First-principles data

compound; symmetry; system; method; ionization energy [eV]; observed
tetragonal BiOBr; P4/nmm; sheet, 3 layers; LDA; 7.2; BiOBr (P4/nmm): ionisation energy = 5.94 eV (as-prepared powder, UPS)
K2HSBr(010) surface; P21/m; 12.0 Å thick film; r2SCAN+D4; 5.0; -
Ba2SeTe; Pmmn; (010) surface, 16.9 Å film; HSE06; 4.6; -
Ba2HoTaO6; Fm-3m; (110) surface, 5.9 Å film; HSE06; 5.9; -
In2STe2(100) surface; Imm2; 8.7 Å thick film; rev-vdW-DF2; 5.5; -
ilmenite-type zinc metatitanate(10-11) surface; R-3; 8.4 Å thick film; r²SCAN; 6.9; -
YTaO4 (yttrium tantalate); Pmn21; (100) facet, 7.1 Å thick film; r²SCAN; 5.9; -
ordered Ga0.5Al1.5NP(010) surface; Cm; 8.6 Å thick film; r²SCAN; 5.2; -
SrCa8Bi6(10-11) surface; R-3; 14.8 Å thick film; GGA-PBEsol; 3.4; -
Ag2S3(010) surface; Fdd2; 12.3 Å thick film; r2SCAN+D3(BJ)-ATM; 5.5; -
EuTiO3Cl(110) surface; C2/m; 10.7 Å thick film; r²SCAN; 6.7; -
SrBeAsH; P3m1; (11-20) surface, 7.9 Å film; LDA; 4.4; -
scheelite-type LiBiF4(101) surface; -; 14.3 Å thick film; r²SCAN; 7.1; -
RbBaBr3(100) surface; Pmmn; 4.9 Å thick film; r²SCAN; 6.6; -
wurtzite-derived Mg2SbN3; Cmc21; (100) surface, 15.4 Å film; vdW-DF3-opt2; 5.1; -
YAgSnTe3(110) surface; P21/m; 7.6 Å thick film; LDA; 5.2; -